{"compound": "Mg5ZrAg4In2 intermetallic", "space_group": "P4/mmm", "system": "spin-orbit: if heavy", "method": "phonons alone in r²SCAN, at 300 K", "phonon-limited resistivity at 300 K in r2SCAN, with any correction for spin-orbit coupling [μΩ cm]": 12.99, "mean free path of electrons at 300 K in r2SCAN, with any correction for spin-orbit coupling [nm]": 13.3}
{"compound": "sodium barium copper antimonide (NaBaCu2Sb2)", "space_group": "P-3m1", "system": "spin-orbit: if heavy", "method": "the Boltzmann equation for a metal (on r²SCAN's electron-phonon coupling, with PBEsol's spin-orbit correction)", "phonon-limited resistivity at 300 K in r2SCAN, with any correction for spin-orbit coupling [μΩ cm]": 23.66, "phonon-limited resistivity at 300 K along the best direction [μΩ cm]": 16.52, "ratio of the highest to the lowest resistivity by direction": 10.58, "mean free path of electrons at 300 K in r2SCAN, with any correction for spin-orbit coupling [nm]": 11.2, "Drude lifetime of the electrons at 300 K in r2SCAN, with any correction for spin-orbit coupling [fs]": 17.3, "resistivity at 300 K of a square wire 8 nm wide in r2SCAN, with any correction for spin-orbit coupling [μΩ cm]": 30.8}
{"compound": "Hf2Zr3B10", "space_group": "P6/mmm", "system": "spin-orbit: if heavy", "method": "the Boltzmann equation for a metal (on r²SCAN's electron-phonon coupling, with PBEsol's spin-orbit correction)", "phonon-limited resistivity at 300 K in r2SCAN, with any correction for spin-orbit coupling [μΩ cm]": 5.44, "phonon-limited resistivity at 300 K along the best direction [μΩ cm]": 5.09, "ratio of the highest to the lowest resistivity by direction": 1.24, "mean free path of electrons at 300 K in r2SCAN, with any correction for spin-orbit coupling [nm]": 44.9, "Drude lifetime of the electrons at 300 K in r2SCAN, with any correction for spin-orbit coupling [fs]": 44.1, "resistivity at 300 K of a square wire 8 nm wide in r2SCAN, with any correction for spin-orbit coupling [μΩ cm]": 26.8}
{"compound": "Sc2Ga5O10", "space_group": "R-3m", "system": "spin-orbit: if heavy", "method": "phonons alone in r²SCAN, at 300 K", "phonon-limited resistivity at 300 K in r2SCAN, with any correction for spin-orbit coupling [μΩ cm]": 55.09, "mean free path of electrons at 300 K in r2SCAN, with any correction for spin-orbit coupling [nm]": 11.8}
{"compound": "Ta3Mo4Re intermetallic", "space_group": "P4/mmm", "system": "spin-orbit: if heavy", "method": "the Boltzmann equation for a metal (on r²SCAN's electron-phonon coupling, with PBEsol's spin-orbit correction)", "phonon-limited resistivity at 300 K in r2SCAN, with any correction for spin-orbit coupling [μΩ cm]": 5.64, "phonon-limited resistivity at 300 K along the best direction in r2SCAN, with any correction for spin-orbit coupling [μΩ cm]": 4.91, "ratio of the highest to the lowest resistivity by direction in r2SCAN, with any correction for spin-orbit coupling": 1.64, "mean free path of electrons at 300 K [nm]": 23.7, "Drude lifetime of the electrons at 300 K in r2SCAN, with any correction for spin-orbit coupling [fs]": 26.5, "resistivity at 300 K of a square wire 8 nm wide in r2SCAN, with any correction for spin-orbit coupling [μΩ cm]": 19.2}
{"compound": "MgZrSb", "space_group": "P4/nmm", "system": "spin-orbit: if heavy", "method": "the Boltzmann equation for a metal (on r²SCAN's electron-phonon coupling, with PBEsol's spin-orbit correction)", "phonon-limited resistivity at 300 K in r2SCAN, with any correction for spin-orbit coupling [μΩ cm]": 15.28, "phonon-limited resistivity at 300 K along the best direction [μΩ cm]": 10.39, "ratio of the highest to the lowest resistivity by direction": 25.26, "mean free path of electrons at 300 K in r2SCAN, with any correction for spin-orbit coupling [nm]": 22.1, "Drude lifetime of the electrons at 300 K in r2SCAN, with any correction for spin-orbit coupling [fs]": 36.7, "resistivity at 300 K of a square wire 8 nm wide in r2SCAN, with any correction for spin-orbit coupling [μΩ cm]": 33.7}
{"compound": "LiZr3N4", "space_group": "Pm-3m", "system": "spin-orbit: if heavy", "method": "phonons alone in r²SCAN, at 300 K", "phonon-limited resistivity at 300 K in r2SCAN, with any correction for spin-orbit coupling [μΩ cm]": 20.80, "mean free path of electrons at 300 K in r2SCAN, with any correction for spin-orbit coupling [nm]": 9.0}
{"compound": "molybdenum boride (MoB2)", "space_group": "R-3m", "system": "spin-orbit: if heavy", "method": "phonons alone in r²SCAN, at 300 K", "phonon-limited resistivity at 300 K in r2SCAN, with any correction for spin-orbit coupling [μΩ cm]": 10.11, "mean free path of electrons at 300 K in r2SCAN, with any correction for spin-orbit coupling [nm]": 25.4}
{"compound": "scandium hafnium titanium nitride (ScHf2TiN4)", "space_group": "Cmmm", "system": "spin-orbit: if heavy", "method": "the Boltzmann equation for a metal (on r²SCAN's electron-phonon coupling, with PBEsol's spin-orbit correction)", "phonon-limited resistivity at 300 K in r2SCAN, with any correction for spin-orbit coupling [μΩ cm]": 18.57, "phonon-limited resistivity at 300 K along the best direction in r2SCAN, with any correction for spin-orbit coupling [μΩ cm]": 17.51, "ratio of the highest to the lowest resistivity by direction in r2SCAN, with any correction for spin-orbit coupling": 1.17, "mean free path of electrons at 300 K in r2SCAN, with any correction for spin-orbit coupling [nm]": 5.3, "Drude lifetime of the electrons at 300 K in r2SCAN, with any correction for spin-orbit coupling [fs]": 6.7, "resistivity at 300 K of a square wire 8 nm wide in r2SCAN, with any correction for spin-orbit coupling [μΩ cm]": 24.7}
{"compound": "Ca2LuCu2Si2S", "space_group": "R-3m", "system": "spin-orbit: if heavy", "method": "the Boltzmann equation for a metal (on r²SCAN's electron-phonon coupling, with PBEsol's spin-orbit correction)", "phonon-limited resistivity at 300 K in r2SCAN, with any correction for spin-orbit coupling [μΩ cm]": 20.54, "phonon-limited resistivity at 300 K along the best direction [μΩ cm]": 13.70, "ratio of the highest to the lowest resistivity by direction": 1037.19, "mean free path of electrons at 300 K in r2SCAN, with any correction for spin-orbit coupling [nm]": 18.7, "Drude lifetime of the electrons at 300 K in r2SCAN, with any correction for spin-orbit coupling [fs]": 21.3, "resistivity at 300 K of a square wire 8 nm wide in r2SCAN, with any correction for spin-orbit coupling [μΩ cm]": 28.2}
{"compound": "LaSnBi", "space_group": "Cmcm", "system": "spin-orbit: if heavy", "method": "the Boltzmann equation for a metal (on r²SCAN's electron-phonon coupling, with PBEsol's spin-orbit correction)", "phonon-limited resistivity at 300 K in r2SCAN, with any correction for spin-orbit coupling [μΩ cm]": 36.92, "phonon-limited resistivity at 300 K along the best direction in r2SCAN, with any correction for spin-orbit coupling [μΩ cm]": 24.44, "ratio of the highest to the lowest resistivity by direction in r2SCAN, with any correction for spin-orbit coupling": 7.48, "mean free path of electrons at 300 K in r2SCAN, with any correction for spin-orbit coupling [nm]": 7.8, "Drude lifetime of the electrons at 300 K [fs]": 11.0, "resistivity at 300 K of a square wire 8 nm wide in r2SCAN, with any correction for spin-orbit coupling [μΩ cm]": 49.6}
{"compound": "Sc2RuSi", "space_group": "Fm-3m", "system": "spin-orbit: if heavy", "method": "phonons alone in r²SCAN, at 300 K", "phonon-limited resistivity at 300 K in r2SCAN, with any correction for spin-orbit coupling [μΩ cm]": 32.50, "mean free path of electrons at 300 K in r2SCAN, with any correction for spin-orbit coupling [nm]": 5.0}
{"compound": "Li4Pd3Pt intermetallic", "space_group": "P-6m2", "system": "spin-orbit: if heavy", "method": "the Boltzmann equation for a metal (on r²SCAN's electron-phonon coupling, with PBEsol's spin-orbit correction)", "phonon-limited resistivity at 300 K in r2SCAN, with any correction for spin-orbit coupling [μΩ cm]": 3.79, "phonon-limited resistivity at 300 K along the best direction in r2SCAN, with any correction for spin-orbit coupling [μΩ cm]": 2.80, "ratio of the highest to the lowest resistivity by direction in r2SCAN, with any correction for spin-orbit coupling": 4.65, "mean free path of electrons at 300 K in r2SCAN, with any correction for spin-orbit coupling [nm]": 32.8, "Drude lifetime of the electrons at 300 K in r2SCAN, with any correction for spin-orbit coupling [fs]": 33.7, "resistivity at 300 K of a square wire 8 nm wide in r2SCAN, with any correction for spin-orbit coupling [μΩ cm]": 7.3}
{"compound": "NaCa2C6S2", "space_group": "R3m", "system": "spin-orbit: if heavy", "method": "phonons alone in r²SCAN, at 300 K", "phonon-limited resistivity at 300 K in r2SCAN, with any correction for spin-orbit coupling [μΩ cm]": 10.21, "mean free path of electrons at 300 K in r2SCAN, with any correction for spin-orbit coupling [nm]": 29.9}
{"compound": "NiCu3Zn2 intermetallic", "space_group": "P4/mmm", "system": "spin-orbit: if heavy", "method": "phonons alone in r²SCAN, at 300 K", "phonon-limited resistivity at 300 K in r2SCAN, with any correction for spin-orbit coupling [μΩ cm]": 3.42, "mean free path of electrons at 300 K in r2SCAN, with any correction for spin-orbit coupling [nm]": 27.9}
{"compound": "Pd2TeSe2", "space_group": "R-3m", "system": "spin-orbit: if heavy", "method": "the Boltzmann equation for a metal (on r²SCAN's electron-phonon coupling, with PBEsol's spin-orbit correction)", "phonon-limited resistivity at 300 K in r2SCAN, with any correction for spin-orbit coupling [μΩ cm]": 37.35, "phonon-limited resistivity at 300 K along the best direction in r2SCAN, with any correction for spin-orbit coupling [μΩ cm]": 29.83, "ratio of the highest to the lowest resistivity by direction in r2SCAN, with any correction for spin-orbit coupling": 2.52, "mean free path of electrons at 300 K in r2SCAN, with any correction for spin-orbit coupling [nm]": 5.7, "Drude lifetime of the electrons at 300 K in r2SCAN, with any correction for spin-orbit coupling [fs]": 9.4, "resistivity at 300 K of a square wire 8 nm wide in r2SCAN, with any correction for spin-orbit coupling [μΩ cm]": 46.9}
{"compound": "Ta2CSe2", "space_group": "P-3m1", "system": "spin-orbit: if heavy", "method": "the Boltzmann equation for a metal (on r²SCAN's electron-phonon coupling, with PBEsol's spin-orbit correction)", "phonon-limited resistivity at 300 K in r2SCAN, with any correction for spin-orbit coupling [μΩ cm]": 53.31, "phonon-limited resistivity at 300 K along the best direction in r2SCAN, with any correction for spin-orbit coupling [μΩ cm]": 35.98, "ratio of the highest to the lowest resistivity by direction in r2SCAN, with any correction for spin-orbit coupling": 40.85, "mean free path of electrons at 300 K [nm]": 6.7, "Drude lifetime of the electrons at 300 K in r2SCAN, with any correction for spin-orbit coupling [fs]": 9.7, "resistivity at 300 K of a square wire 8 nm wide in r2SCAN, with any correction for spin-orbit coupling [μΩ cm]": 52.0}
{"compound": "scandium titanium nitride (Sc3TiN4)", "space_group": "Pm-3m", "system": "spin-orbit: if heavy", "method": "phonons alone in r²SCAN, at 300 K", "phonon-limited resistivity at 300 K in r2SCAN, with any correction for spin-orbit coupling [μΩ cm]": 27.38, "mean free path of electrons at 300 K in r2SCAN, with any correction for spin-orbit coupling [nm]": 6.7}
{"compound": "Ni3CdZn2Al12 intermetallic", "space_group": "P4/mmm", "system": "spin-orbit: if heavy", "method": "phonons alone in r²SCAN, at 300 K", "phonon-limited resistivity at 300 K in r2SCAN, with any correction for spin-orbit coupling [μΩ cm]": 7.59, "mean free path of electrons at 300 K in r2SCAN, with any correction for spin-orbit coupling [nm]": 18.0}
{"compound": "Sr2C12HF", "space_group": "P-6m2", "system": "spin-orbit: if heavy", "method": "phonons alone in r²SCAN, at 300 K", "phonon-limited resistivity at 300 K in r2SCAN, with any correction for spin-orbit coupling [μΩ cm]": 9.04, "mean free path of electrons at 300 K in r2SCAN, with any correction for spin-orbit coupling [nm]": 18.2}
{"compound": "calcium yttrium scandium nitride (Ca4YScN4)", "space_group": "P-3m1", "system": "spin-orbit: if heavy", "method": "phonons alone in r²SCAN, at 300 K", "phonon-limited resistivity at 300 K in r2SCAN, with any correction for spin-orbit coupling [μΩ cm]": 7.83, "mean free path of electrons at 300 K in r2SCAN, with any correction for spin-orbit coupling [nm]": 58.4}
{"compound": "NiPt2Sn4 intermetallic", "space_group": "R-3m", "system": "spin-orbit: if heavy", "method": "the Boltzmann equation for a metal (on r²SCAN's electron-phonon coupling, with PBEsol's spin-orbit correction)", "phonon-limited resistivity at 300 K in r2SCAN, with any correction for spin-orbit coupling [μΩ cm]": 10.78, "phonon-limited resistivity at 300 K along the best direction [μΩ cm]": 8.47, "ratio of the highest to the lowest resistivity by direction": 2.80, "mean free path of electrons at 300 K in r2SCAN, with any correction for spin-orbit coupling [nm]": 12.4, "Drude lifetime of the electrons at 300 K in r2SCAN, with any correction for spin-orbit coupling [fs]": 13.2, "resistivity at 300 K of a square wire 8 nm wide in r2SCAN, with any correction for spin-orbit coupling [μΩ cm]": 20.5}
{"compound": "TaMoCN", "space_group": "P3m1", "system": "spin-orbit: if heavy", "method": "the Boltzmann equation for a metal (on r²SCAN's electron-phonon coupling, with PBEsol's spin-orbit correction)", "phonon-limited resistivity at 300 K in r2SCAN, with any correction for spin-orbit coupling [μΩ cm]": 29.13, "phonon-limited resistivity at 300 K along the best direction in r2SCAN, with any correction for spin-orbit coupling [μΩ cm]": 28.06, "ratio of the highest to the lowest resistivity by direction in r2SCAN, with any correction for spin-orbit coupling": 1.12, "mean free path of electrons at 300 K in r2SCAN, with any correction for spin-orbit coupling [nm]": 23.0, "Drude lifetime of the electrons at 300 K in r2SCAN, with any correction for spin-orbit coupling [fs]": 52.9, "resistivity at 300 K of a square wire 8 nm wide in r2SCAN, with any correction for spin-orbit coupling [μΩ cm]": 87.4}
{"compound": "LiY2MgZrN4", "space_group": "R3m", "system": "spin-orbit: if heavy", "method": "phonons alone in r²SCAN, at 300 K", "phonon-limited resistivity at 300 K in r2SCAN, with any correction for spin-orbit coupling [μΩ cm]": 50.56, "mean free path of electrons at 300 K in r2SCAN, with any correction for spin-orbit coupling [nm]": 5.9}